When TiTaB2 in Amm2 is calculated with GGA-PBEsol, the E_f is -0.91 eV per atom.
When CsTlGeCl5Br in Imm2 is calculated with PET-MAD-S 1.6 (machine-learned potential), the E_f is -1.36 eV per atom.
When Mg5Au in P4/mmm is calculated with optB88-vdW, the E_f is -0.22 eV per atom.
We ran optPBE-vdW on Y2Pd2CdHgGe4 in C222 and found that its E_f is -0.44 eV per atom.
When ScPdSn in F-43m is calculated with r²SCAN, the E_f is -0.88 eV per atom.
When ZnGa4P4S in R3m is calculated with vdW-DF-C09 (remark: doubtful: it includes the strain energy of another functional's geometry), the E_f is -0.47 eV per atom.
We ran GGA-PBEsol on NaLi2Tl2Br5 in Cm and found that its E_f is -1.33 eV per atom.
When Ba3LaC4 in I4/mmm is calculated with HSE (remark: doubtful: it includes the strain energy of another functional's geometry), the E_f is 1.33 eV per atom.
When SnZn4Se2Te3 in R3m is calculated with r²SCAN (remark: doubtful: it relaxed to a cell whose proportions differ from the given one's by over 8%), the E_f is -0.39 eV per atom.
We ran SCAN on Hf2Ta3VC6 in P-3m1 (remark: doubtful: it includes the strain energy of another functional's geometry) and found that its E_f is -0.78 eV per atom.
When K2PtS2 in Immm is calculated with r²SCAN, the E_f is -1.14 eV per atom.
We ran r²SCAN on TiIrAgGa in F-43m and found that its E_f is -0.40 eV per atom.